Computed values

Formula & Symmetry & System & Functional & Total magnetic moment per cell [Bohr magnetons] & Maximum site-projected spin moment [Bohr magnetons] \\
\hline
CdZn5O6 & Cm & N substituting for O (site 5 of 6), 8.33% N & LDA & 1 & 0.525 \\
Cs₂NbSeCl₅ & I4mm, #107 & Br_Se center, 1/4 substitution & GGA-PBEsol & 1 & 0.551 \\